First-principles data

When CH3CHO/Ni(111) is calculated with RPBE//rev-vdW-DF2 (remark: the same calculation in rev-vdW-DF2 missed its lab check), the chemisorption or physisorption energy (negative if bound) is 0.13 eV and the E_form (ref. CH4(g), H2O(g), H2(g)) is 2.83 eV.
We ran PBEsol ΔSCF on r²SCAN+rVV10 geometries on an O atom (in C10H14IrO4; bonded to C; accepting 2 H bonds from O) of the adsorbed product of the step O-H* + Ir(acac)3 → O-Ir(acac)2* + Hacac on hydroxylated α-Al2O3 (0001) facet with bridge-bonded OH at a surface concentration of 15.3/nm² (adsorbed at an areal density of 0.73/nm²) (remark: its lab check passed, but had no case like this; the product may have lower forms) and found that its ΔBE(O 1s) vs. the substrate peak is 0.15 eV.
We ran HSE06 on r²SCAN geometries on a Zn atom (bonded to 4 O; 3.95 Å from the defect) at an O vacancy (charge +2; the missing O was bonded to 4 Zn; nearest metals Zn at 2.0 Å, Zn at 2.1 Å, Zn at 2.3 Å, Zn at 2.5 Å and Zn at 3.5 Å) in amorphous In-Zn-O with In:Zn = 1:2 (remark: such values missed their lab check; a learned potential made the glass; includes a lasting rearrangement of the glass) and found that its nuclear quadrupole coupling constant C_Q of ⁶⁷Zn is 22.5 MHz.
When an O atom (neighbours Ga at 1.83 Å (which has 4 O), Ga at 1.84 Å (4 O), Zn at 1.94 Å (4 O); 2.25 Å from the defect) at an O vacancy (charge 0; the missing O was bonded to 2 Ga and 1 Zn; nearest metals Ga at 1.4 Å, Ga at 1.7 Å, Zn at 2.3 Å, Ga at 3.1 Å and Ga at 3.1 Å) in amorphous Ga-Zn-O with Ga:Zn = 2:1 (spectrum broadened by 1 eV, photon energies calibrated using the experimental ZnO peak) is calculated with r²SCAN with a full core hole (remark: not checked against measurements; a learned potential made the glass), the X-ray absorption cross-section σ at O K-edge peak 1 of 2 is 1.10 Mb and the σ_peak (O K-edge, 2nd of 2 peaks) is 0.45 Mb.
We ran DFT (r2SCAN) on a germanium-for-sulfur substitution (Ge(S)) in sphalerite (ZnS) (remark: the spin is unsure; this charge state isn't settled) and found that its local magnetic moment on the Ge atom in charge state 0, within its PAW sphere is 0.53 Bohr magnetons.
When the second transition state in the aqueous cleavage of the Ge-O bond of GeH(SiH3)2-OH (a cluster model of SiGe) by HF2⁻ (3 further explicit waters, etchant at 1 mol/L, associative path; at this point: 2 H transfers) is calculated with ωB97M-V/SMD//B3LYP-D4, the WBI of the Ge–O bond to the leaving group is 0.45, the central Ge atomic charge (IAO) is 0.49 e and the charge of the departing O atom in the intrinsic atomic orbital basis is -0.81 e.
When ZrCl4(ads) on clean Ru(10-10) (coverage 1.09 × 10¹⁴ cm⁻², molecular state) is calculated with vdW-DF2, the shortest Zr(adsorbate)-Ru(surface) bond length is 2.65 Å.
When a triangle-shaped titanium nanoisland containing 10 atoms on the (0001) terrace of Ti [#194] (one monolayer in height, in registry with no stacking fault, not reconstructed, 6×6 periodic cell, perimeter of type B steps (triangular microfacets)) is calculated with DFT-PBEsol, the WF is 3.75 eV.
When the decomposition of surface-bound BH3 to surface-bound BH2 and H on Mo(321) with 6.3 coadsorbed I atoms per nm² (cell cross-section 1.11 nm^2) is calculated with RPBE//rev-vdW-DF2 (remark: any barrier to entering the layer is left out), the Ea,app (from the gas-phase reactant) is -1.18 eV.
We ran RPBE on rescaled r²SCAN geometries on an oxygen interstitial defect (O(i)) in WN [#221] (O kicks out one N and occupies its site, H2O and H2 partial pressures of 1 bar each, neglecting compound formation) (remark: not checked against measurements; the lowest interstitial has a host atom off its site, which may take a high barrier to reach; in the undisturbed crystal it would dissolve less, bind to vacancies much more strongly and perhaps move faster) and found that its log10 of the equilibrium concentration of dissolved O in atoms per host atom at 100 °C is -14.0, its log10 of the equilibrium concentration of dissolved O in atoms per host atom at 400 °C is -8.6 and its log10 of the equilibrium concentration of dissolved O in atoms per host atom at 800 °C is -5.9.
We ran r²SCAN + T-matrix on interstitial Fe in rutile SnO2 [P42/mnm] (charge +2, 4 unpaired electrons) (remark: not checked against measurements; the defect's scattering is probably a little low; a charged defect's resonance can depend on the cell's size; leaves out scattering by the defect's spin or reorientation) and found that its lowest resonant phonon-scattering frequency, sharp or broad, from the scattering phase shifts is 2.9 THz.
When a Ge dangling bond (backed by two Ge and one O) near the interface of HfO2 on Ge(001) (0.4 Å into the Ge from interface 2, the lower (001) face of Ge against HfO2, total charge 0, reaction: Ge• + H2 → Ge-H + H) is calculated with LC-ωPBE (remark: one path at one site in one model; not checked against measurements), the reaction energy from isolated reactants to isolated products is 1.22 eV.
When an In atom (bonded to 5 O; 3.23 Å from the defect) at an O vacancy (charge 0; the missing O was bonded to 1 In and 2 Zn; nearest metals Zn at 1.7 Å, Zn at 1.8 Å, In at 1.8 Å, In at 3.2 Å and Ga at 3.5 Å) in amorphous 3:1:2 indium-gallium-zinc oxide is calculated with LAK on r²SCAN geometries (remark: such values missed their lab check, which had only other elements; a learned potential made the glass), the ¹¹⁵In NMR quadrupolar coupling parameter C_Q is -196 MHz.
When a manganese-for-zirconium substitution (Mn(Zr)) in monoclinic ZrO2 (charge 0, spin 3/2, about C1 symmetry, nucleus: Zr with 7 O at 2.06 to 2.28 Å, 3.3 Å from the atom with the most spin) is calculated with r²SCAN on HSE06 geometries (remark: not checked against measurements), the quadrupole interaction constant eQV_zz/h for zirconium-91 is -30.0 MHz.
We ran DFT-PBEsol on wurtzite AlN with Be on 12.5% of the cation sites and Zr on 12.5% of the cation sites (stress-free, one quasi-random Al36Be6Zr6N48 cell, uniform polarization reversal through the layered hexagonal structure) (remark: the same calculation in r2SCAN+rVV10 missed its lab check; real films switch at far lower fields) and found that its Ec (intrinsic, max. path slope, forward) is 16.9 MV/cm and its Ec (intrinsic, max. path slope, backward) is 17.1 MV/cm.
When the Cl_O defect in amorphous InGaZnO4 (O site coordinated by one Ga (1.90 Å), one Zn (2.13 Å) and two In (2.18, 2.25 Å) in the pristine host) is calculated with hybrid DFT (HSE06) (remark: a learned potential made the glass; not checked against measurements; one site in one model; includes a lasting rearrangement of the glass), the Fermi level, counted upwards from the conduction band minimum, at which the ion takes two electrons and parts into a neutral O vacancy and a distant ion (charge +1) is 0.67 eV.
When the reaction RhCl(CO)2* → RhCl(CO)* + CO* on Rh(211) precovered with 7.5 NH per nm² (1.07 nm² cell) is calculated with RPBE//rev-vdW-DF2 (remark: the layer rearranges into a higher form than its reference, and a lower one may exist; an adsorbed state may be short-lived), the ETS − EIS, with the adsorbed reactant as initial state is 0.21 eV.
We ran optB86b-vdW on r²SCAN geometries on a copper-for-silicon substitution (Cu(Si)) in NbSi2 [#180] (remark: not checked against measurements) and found that its heat of solution of copper (references: bulk Cu and bulk Si) is 1.11 eV.
When an O atom (neighbours Ga at 2.00 Å (which has 5 O), Zn at 2.01 Å (4 O), In at 2.06 Å (4 O), Zn at 2.06 Å (4 O); 1.72 Å from the defect) at an O vacancy (charge +2; the missing O was bonded to 2 In and 2 Zn; nearest metals Zn at 2.2 Å, In at 2.2 Å, Zn at 2.6 Å, In at 2.6 Å and Ga at 3.3 Å) in amorphous In-Ga-Zn oxide (In:Ga:Zn = 5:1:6) (1 eV broadening, energy scale calibrated to ZnO's measured peak) is calculated with r²SCAN with a full core hole (remark: such values missed their lab check; a learned potential made the glass), the O K-edge absorption threshold (taken at a cross-section of 0.25 Mb) is 531.70 eV, the centre of gravity of the oxygen K-edge X-ray absorption spectrum over 528–548 eV is 538.36 eV, the location of the 1st of 2 maxima in the O K-edge absorption cross-section is 535.5 eV and the position of the 2nd of 2 oxygen K-edge absorption peaks is 541.4 eV.
When an oxygen interstitial defect (O(i)) in zincblende ZnTe (ground-state configuration along the migration path) is calculated with hybrid DFT (HSE06) (remark: not checked against measurements), the elastic dipole P at charge -2, Fermi level at the valence band maximum, with Pij = P δij (positive for expansion of the host) is 3.1 eV.
When the reaction O-Al(iBu)2* + H2O → O-Al(iBu)(OH)* + isobutane (co-reactant's ligand exchange; following O-H* + Al(iBu)3 → O-Al(iBu)2* + isobutane; the grafted Al is bonded to one O and one OH of the surface) on α-cristobalite SiO2(101) with a single-silanol surface concentration of 4.9 × 10¹⁴ cm⁻² (slab area 1.63 nm² per cell) is calculated with rev-vdW-DF2//r²SCAN+rVV10 (remark: r2SCAN+rVV10 missed its lab check on barriers), the activation energy Ea measured from the adsorbed state is 0.56 eV, the relative energy of the TS (separated reactants = 0) is -0.28 eV and the activation barrier for the reverse reaction, starting from the adsorbed products is 1.08 eV.
We ran PBEsol ΔSCF on r²SCAN+rVV10 geometries on an O atom (in C5HF6O2; bonded to C, and to Hf of the surface) of reacted hexafluoroacetylacetone (enol) (split into C5HF6O2 (on Hf) and H (on O)) on hydroxylated monoclinic HfO2(001), with 7.6 bridging OH per nm² (coverage 0.95 per nm²) (remark: not checked against measurements; other products may be lower) and found that its core-level O 1s binding-energy shift relative to O bonded to C in gaseous Hhfac is -1.90 eV.
We ran r²SCAN + a Boltzmann size-effect model on ScPtGa [#62] ((111) single crystal, in-plane transport perpendicular to [1-10], fully diffuse surface scattering (p = 0)) (remark: not checked against measurements; its bulk resistivity comes from a calculation that missed its lab check) and found that its electrical resistivity as a 5 nm thin film at 295 K is 62.9 μΩ·cm, its electrical resistivity as a 10 nm thin film at 295 K is 50.5 μΩ·cm and its electrical resistivity as a 20 nm thin film at 295 K is 44.3 μΩ·cm.
When an added F atom (bonded to 2 Al at 1.80 to 1.88 Å with an angle of 135°; 0.9 Å into the amorphous Al2O3 from the interface) at an O vacancy with added F (charge +1; 0.9 Å into the amorphous Al2O3 from the interface) in a stack of Al2O3 on the As-terminated In0.5Ga0.5As(001) surface is calculated with HSE06 ΔSCF (remark: atoms' shifts narrowly missed their lab check; one small model of the interface; the alloy is an ordered stand-in), the F 1s line position on the binding-energy scale (In0.5Ga0.5As VBM at zero, calibrated to one measured line) is 687.99 eV.
We ran r²SCAN+rVV10 on an antiparallel bilayer of GaSe-type AlSe on ZrS2 in AbC AccA stacking (stacking listed bottom to top, anions in uppercase, layers strained to a common in-plane lattice constant) (remark: not checked against measurements) and found that its d_int (distance between the layers' facing atomic planes) is 3.171 Å, its ΔV (top vacuum − bottom vacuum) is 76.9 mV, its interlayer shear phonon frequency with the layers treated as rigid is 17.1 cm-1, its rigid-layer compressional mode frequency is 35.1 cm-1 and its Δne transferred from the lower to the upper layer is -2.42 ×10¹² cm⁻².
When the proton dissociation step [Sc(H2PO4)(H2O)5]^2+ <=> [Sc(HPO4)(H2O)5]^+ + H^+ in water (ligand, in any protonation state: phosphate) is calculated with ωB97M-V/SMD//B3LYP-D4 with no outer waters and a literature proton hydration energy (remark: this method missed its lab check; the method's mean absolute error on like measurements is 4.1 log units), the dissociation constant (pKa, 25 °C) is -0.6 and the ΔrG° at 25 °C is -3.6 kJ/mol.
We ran RPBE-D3//r²SCAN+rVV10 on Si(OEt)4 adsorbed on a free monolayer of WS2 (coverage 0.72 × 10¹⁴ cm⁻², molecular state) (remark: not checked against measurements) and found that its E_slab+ads − E_slab − E_ads,free is -0.83 eV.
We ran dielectric-dependent range-separated hybrid r²SCAN on bismuth atom replacing molybdenum in a free-standing 2H-MoTe2 monolayer (remark: a charge is only barely stable) and found that its q at EF = E_VBM + Eg/2 is 0.00 e, its highest accessible stable charge state q is 1 e and its q_min (stable charge states) is -2 e.
When a gold-for-germanium substitution (Au(Ge)) in rutile GeO2 [#136] (ground-state structure at each charge state q) is calculated with DD-r²SCAN (remark: the supercell may bias an open shell's anisotropy; not checked against measurements), the formation energy shift per percent of tensile biaxial (001) strain, q = -1, at EF = EV is -207 meV/% and the formation energy change per unit tensile strain under [100] uniaxial stress, q = -1, EF at the valence band maximum is -54 meV/%.
We ran ωB97M-V//r²SCAN+rVV10 on the reaction Hf* + F* + C2H6(g) → Hf(C2H5)* + HF(g) at a top Hf atom (originally bonded to 6 F; already out on the surface, 6.3 Å from its lattice site) on F-terminated m-HfO2(-111) (18.3 F nm⁻²) (1.31 nm² cell of a rebuilt version of the surface) (remark: not checked against measurements; the surface has many rebuilt forms, and lower ones may exist; the surface is metastable, as it has a lower form) and found that its reaction energy for uptake of the ligand is 2.32 eV.
When the decomposition of molecularly adsorbed CN to surface-bound C and N on the iridium (111) face with a pre-existing N adlayer of 5.8 atoms/nm² (cell cross-section 1.03 nm^2) is calculated with rev-vdW-DF2 (remark: this method missed its lab check on clean surfaces' barriers; the barrier may be too high, as the path starts above the reactants' lowest state), the ETS − EIS, with the adsorbed reactant as initial state is 2.72 eV, the reverse barrier height, Eb,rev, from products at infinite separation on the surface is 1.56 eV and the transition-state energy relative to that on the clean surface, both referenced to the gas phase is 1.53 eV.
We ran r²SCAN+rVV10 on one In atom on free-standing pristine monolayer 1H-WSe2, at 4% biaxial tension (at the transition state for passing through) and found that its energy penalty for distorting the sheet is 4.88 eV.